Simulation summary

compound, symmetry, case, method, remark, result, experimental value
Hf3Ti2NbCoSb2, Amm2, -, PBEsol, -, E_f -0.43 eV atom⁻¹, -
TiTaMo₂, P4mm, "point defect Mo_Ti×, 32-atom cell", HISS, -, electronic density of states near the Fermi level (within about 0.4 eV) 0.730 states/eV per atom, -
NaCaCoH₆(110) surface, F4̄3m, 7.3 Å film, HSE06, -, geometric slab thickness excluding atomic radii 6.966 Å; shortest nearest-neighbor distance 1.522 Å, -
Si₃CGe₂, P3m1, "point defect As_Ge (site 1 of 2), 1 in 8", r2SCAN, -, electronic density of states near the Fermi level (within about 0.4 eV) 0.116 states/eV per atom, -
B1 magnesium selenide, -, -, TPSS, -, calculated maximum gap around the Fermi energy 2.081 eV; calculated HOMO-LUMO gap 2.081 eV, "MgSe (zincblende, F-43m): band gap = 4.0 eV"
ordered PbSe₀.₅Te₀.₅, P2/m, "point defect S_Se (site 2 of 2), 1 in 6", r2SCAN, -, lattice constant a 7.760 Å; length of lattice vector b 4.480 Å; c-axis lattice parameter 11.09 Å; average of the 6 shortest interatomic distances from the doping site 3.090 Å; lattice volume change on a per-atom basis 0.131 %, -
SrNiGe₃, I4mm, "point defect Fe_Ni, 1 in 5", rVV10, doubtful: it includes the strain energy of another functional's geometry, substitution energy E_sub 0.75 eV, -
RhZn₂Al₆(101̄0) surface, P6̄2m, 6.1 Å film, MACE-MPA-0 (machine-learned potential), -, specific surface energy 0.94 J/m^2, -
Ta₄NbC₄, I4/m, "point defect B_C, 1 in 16", r2SCAN+rVV10, -, substitution energy E_sub 0.30 eV, -
CaLaN4, C2, "neutral N interstitial, 24-atom cell", r2SCAN+SOC, -, electronic density of states near the Fermi level (within about 0.4 eV) 0.435 states/eV per atom, -
MgZn₂N₂(112̄0) surface, P3̄m1, 9.9 Å film, TM, doubtful: it includes the strain energy of another functional's geometry, specific surface energy 1.87 J/m^2, -
LaRhGa3, I4mm, -, r2SCAN, -, lattice constant a 4.336 Å; c-axis lattice parameter 10.51 Å; calculated density 7.579 g/cc; mean NN distance 2.616 Å; shortest nearest-neighbor distance 2.444 Å, -
2H delafossite silver aluminate(101̄0) surface, -, 7.5 Å film, HSE06, -, calculated energy gap 2.43 eV, "bulk AgAlO2 (β, cristobalite type): band gap = 2.95 eV"
Mg₃Y₃Cu₂Ga, P6̄2m, -, r2SCAN, -, lattice constant a 7.513 Å; c-axis lattice parameter 4.028 Å; calculated density 4.525 g/cc; mean NN distance 2.868 Å; shortest nearest-neighbor distance 2.743 Å, -
pentavanadium octasulfide (V₅S₈), C2/m, "point defect Mn_V (site 3 of 3), 1 in 10", PBEsol+DMFT, -, largest long-lived d-shell local moment in the paramagnetic state 3.142 μ_B; largest unscreened (instantaneous) d-shell local moment 3.388 μ_B, -
Mg5CdGa2, Amm2, -, LDA, doubtful: it includes the strain energy of another functional's geometry, ΔH_mix relative to Mg₃Ga (Cmcm) and Cd₃Ga (Cmcm) -25.85 meV per atom, -